Simulation summary

When a potassium substitutional on silicon in hexagonal NbSi2 [P6222, #180] is calculated with optB86b-vdW on r2SCAN geometries (remark: not checked against measurements), the K impurity formation energy, referenced to bulk K and bulk Si is 5.89 eV.
When an extra Co atom in amorphous Ta2O5 (charge +1, Fermi level at mid-gap, mean over cells' lowest sites) is calculated with DD-PBE0 on r2SCAN geometries (remark: not checked against measurements; a learned potential made the glass), the solution energy with a gas-phase Co atom as reference is -3.82 eV.
When an excess Co atom in non-crystalline Al2SiO5 (q = 0, average of the lowest-energy sites of the cells) is calculated with DD-PBE0 on r2SCAN geometries (remark: not checked against measurements; a learned potential made the glass), the solution energy with a gas-phase Co atom as reference is -0.36 eV.
We ran optB86b-vdW on r2SCAN geometries on a tungsten substitutional on aluminum in hexagonal AlV2C [P63/mmc, #194] (remark: not checked against measurements) and found that its W impurity formation energy, referenced to bulk W and bulk Al is 1.34 eV.
We ran RPBE on r2SCAN geometries on Ga on B's site in NbB2 [P6/mmm] (remark: not checked against measurements) and found that its Ga impurity formation energy, referenced to bulk Ga and bulk B is 3.65 eV.
We ran PBEsol on r2SCAN geometries on an excess Rh atom in non-crystalline Na2Si2O5 (in charge state +3, E_F = (E_VBM + E_CBM)/2, averaged over the most favourable site per cell) (remark: not checked against measurements; a learned potential made the glass) and found that its heat of solution relative to bulk Rh is 5.20 eV and its solution energy with a gas-phase Rh atom as reference is -1.47 eV.
We ran r²SCAN on a bismuth substitutional on nitrogen in hexagonal VN [P-6m2, #187] (remark: not checked against measurements) and found that its E_sol(Bi) vs. bulk Bi and N2 is 14.48 eV.
When a zirconium substitutional on silicon in hexagonal Ti3SiC2 [P63/mmc, #194] is calculated with r²SCAN (remark: not checked against measurements), the Zr impurity formation energy, referenced to bulk Zr and bulk Si is 1.45 eV.
When an excess Mo atom in non-crystalline ZrO2 (in charge state +1, E_F = (E_VBM + E_CBM)/2, averaged over the most favourable site per cell) is calculated with r²SCAN (remark: not checked against measurements; a learned potential made the glass; charge or spin leaves the guest in some cells), the heat of solution relative to bulk Mo is 1.83 eV and the solution energy with a gas-phase Mo atom as reference is -3.79 eV.
We ran r²SCAN on interstitial Y in H-free amorphous SiOC at 9% C (in charge state +3, E_F = (E_VBM + E_CBM)/2, averaged over the most favourable site per cell) (remark: not checked against measurements; the glass is a bond-switching model) and found that its heat of solution relative to bulk Y is -0.07 eV and its solution energy with a gas-phase Y atom as reference is -4.18 eV.
We ran RPBE on r2SCAN geometries on a germanium substitutional on silicon in hexagonal Ti5Si3 [P63/mcm, #193] (remark: not checked against measurements) and found that its Ge impurity formation energy, referenced to bulk Ge and bulk Si is 0.23 eV.
When a gold substitutional on ruthenium in cubic RuSi [Pm-3m, #221] is calculated with RPBE on r2SCAN geometries (remark: not checked against measurements; may not be converged with the cell's size), the Au impurity formation energy, referenced to bulk Au and bulk Ru is 3.49 eV.